First-principles data

Within hybrid DFT (HSE06), FeAlTiO5 (Cmc2_1, no. 36) is found to have a calculated band gap E_g of 3.68 eV. MgGa2SnN4 (I-42m) was studied in G₀W₀@HSE06, where its min. E_g^dir (G0W0, HSE06 start) equals 2.99 eV and its difference between the lowest direct and fundamental band gaps (E_dir − E_g) from G₀W₀ on top of HSE06 equals 0.00 eV. Ti4MnBi2 (I4/mcm) was studied in DFT (r2SCAN), where its magnetic moment per atom equals 0.14 Bohr magnetons per atom. Within DFT (r2SCAN), Mo2BC (Cmcm) is found to have a V/N of 10.3 Å³ per atom. Within DFT (r2SCAN), MnCoSi2 (P2_1, no. 4) is found to have a largest site-resolved magnetic moment of 1.79 Bohr magnetons, a μ_0M_s of 0.54 T, an abs(P(E_F)) of 68 % and a magnetic energy difference ΔE = E_other − E_FM (lowest-energy other order) of 17 meV per magnetic atom. Within r²SCAN+rVV10, cristobalite-type boron orthophosphate is found to have a magnetic moment per atom of 0.00 Bohr magnetons per atom. Within r²SCAN+U, Ag2Mn3(P2O7)2 (P-1, no. 2) is found to have a largest site-resolved magnetic moment of 4.28 Bohr magnetons, a μ_0M_s of 0.00 T and a magnetic energy difference ΔE = E_other − E_FM (lowest-energy other order) of -3 meV per magnetic atom. Rh2BeGe (Fm-3m, no. 225) was studied in r²SCAN+rVV10, where its magnetic moment per atom equals 0.00 Bohr magnetons per atom. Within DFT (r2SCAN), Na10O3Cl4 (I4/mmm, no. 139) is found to have a formation energy of -1.69 eV atom⁻¹. The (1 0 0) facet of TmMn4Si2 (P4_2/mnm, no. 136) was studied in DFT (r2SCAN), where its surface energy per unit area equals 1.85 J/m². Within r²SCAN+rVV10, the (1 0 2) facet of CuTaF6 (P4_2/mcm, no. 132) is found to have an ionisation energy of 5.53 eV. Within DFT (r2SCAN), Ba3ZnO4 (R-3c, no. 167) is found to have a V/N of 18.6 Å³ per atom. Li4P2O8·4H2O (P2_1/c, no. 14) was studied in r²SCAN+rVV10, where its magnetic moment per atom equals 0.00 Bohr magnetons per atom. Within vdW-DF-cx, CuSbSe (Pmn2_1, no. 31) is found to have a formation energy of -0.10 eV atom⁻¹. Within optB86b-vdW, Bi2Sn3Se6 (C2/m) (no spin) is found to have a formation energy of -0.41 eV atom⁻¹. Within DFT (r2SCAN), Zn3MnCr8Se16 (R3m) is found to have a largest site-resolved magnetic moment of 4.20 Bohr magnetons, a μ_0M_s of 0.57 T and a magnetic energy difference ΔE = E_other − E_FM (lowest-energy other order) of 3 meV per magnetic atom. Ba2SrIr (Immm, no. 71) was studied in DFT (r2SCAN), where its formation energy equals -0.21 eV atom⁻¹. Within r²SCAN+rVV10, Sn4TeSe3 (Pm, no. 6) is found to have a formation energy of -0.41 eV atom⁻¹. Within an optimally tuned hybrid with spin-orbit coupling, chalcopyrite copper thiogallate is found to have a calculated band gap E_g of 2.33 eV. As measured, CuGaS2 (I-42d) has a band gap of 2.43 eV (chalcopyrite, direct). KV3Se3 (P2_1/m, no. 11) was studied in DFT (r2SCAN), where its compression modulus equals 28 GPa. Within r²SCAN+rVV10, MgGa2Se2S2 (R-3m, no. 166) is found to have a compression modulus of 39 GPa. Within DFT (r2SCAN), hafnium tin carbide MAX phase is found to have a magnetic moment per atom of 0.00 Bohr magnetons per atom. Within DFT (r2SCAN), LiSn(PO4)(OH) (P-1, no. 2) is found to have a magnetic moment per atom of 0.00 Bohr magnetons per atom. BeIn2Te4 (I-4) was studied in the RPA on the volume (on r²SCAN's orbitals), where its V_0 (RPA) equals 31.32 Å³ per atom.